GGA-PBEsol predicts that SnVSe2Te2 (P3m1) has a theoretical band gap of 0.00 eV.